- Mo(CH2CHCHCH2) adsorbed on Mo(110) precovered with 8.0 O per nm², 1.12 nm² cell: r²SCAN+rVV10//rev-vdW-DF2 (remark: the same calculation in rev-vdW-DF2 missed its lab check on clean surfaces; it binds differently on the clean surface) change in adsorption energy from the clean surface (positive if weaker) 1.68 eV
- CH$_3$CH$_2$I on Ru(0001) precovered with C10H14 (p-cymene) at 0.6 per nm², 1.59 nm² cell, cymene: p-cymene: rev-vdW-DF2 (remark: this method missed its lab check on clean surfaces; the clean surface's cell may differ in width) change in adsorption energy from the clean surface (positive if weaker) 0.10 eV
- Ir(hfac)(CO)2 adsorbed on Ir(211) precovered with 7.7 O per nm², 1.82 nm² cell, hfac: hexafluoroacetylacetonate: rev-vdW-DF2 (remark: this method missed its lab check on clean surfaces; an adsorbed state may be short-lived; it binds differently on the clean surface) change in adsorption energy from the clean surface (positive if weaker) 2.81 eV
- CH$_3$O adsorbate on the Rh(111) slab with a pre-existing adlayer of 1.9 Cp rings/nm², supercell area of 1.57 nm²: optB88-vdW//rev-vdW-DF2 (remark: the same calculation in rev-vdW-DF2 missed its lab check on clean surfaces; the clean surface's cell may differ in width) change in adsorption energy from the clean surface (positive if weaker) 0.14 eV
- SiH3Cl adsorbed on Si-terminated Mo3Si(110) precovered with 17.0 O per nm², 1.35 nm² cell: r²SCAN+rVV10//rev-vdW-DF2 (remark: the same calculation in rev-vdW-DF2 missed its lab check on clean surfaces; the surface itself rearranges; the layer rearranges into a lower form than its reference; it may split as it lands; the search may have missed a lower arrangement of the layer; may include a further rebuilding of the surface; it binds differently on the clean surface) change in adsorption energy from the clean surface (positive if weaker) 1.31 eV